Simulation summary

balanced reaction Mo(CH2CHCH2)4(g) + 24 N2O(g) ⟶ Mo(s) + 24 N2(g) + 10 H2(g) + 12 CO2(g); r2SCAN+rVV10//rev-vdW-DF2 (remark: this method missed its lab check, putting depositions too far uphill); reaction energy without zero-point or thermal corrections: -56.48 eV; reaction free energy at 200 °C with each gas at 1 bar: -73.35 eV; reaction free energy at 300 °C with each gas at 1 bar: -76.27 eV; reaction free energy at 400 °C with each gas at 1 bar: -79.26 eV